We ran DFT-r2SCAN on Nb4AuCd (space group Cmmm) and found that its density is 10.39 g/cm³, its cohesive energy is 5.12 eV/atom and its states at Fermi level is 0.60 per eV per atom.
We ran DFT-r2SCAN on Y2Pt3Si (space group P21/c) (no spin) and found that its volume is 19.2 Å³/atom.